DFT results

| Formula | Case | Functional | Remark | Core-level P 2p3/2 binding energy (from the Fermi level, calibrated to one measured line) [eV] |
|---|---|---|---|---|
| p(2×2)-O/Ir(111) (0.25 ML, fcc hollow) | P atom (in Cl2P; bonded to 2 Cl, and to O and Ir of the surface) of reacted PCl3 (split into Cl2P (on Ir and O) and Cl (on Ir)), surface coverage 0.98 nm⁻² | PBEsol ΔSCF on r2SCAN+rVV10 geometries | its lab check passed, but had no case like this; other products may be lower | 131.80 |
| clean Mo(110) surface | P atom (bonded to 3 H, and to Mo of the surface) of intact adsorbed PH3, surface coverage 0.89 nm⁻² | r2SCAN ΔSCF on r2SCAN+rVV10 geometries | its lab check passed, but had no case like this; at best metastable, as a reacted form is lower | 129.56 |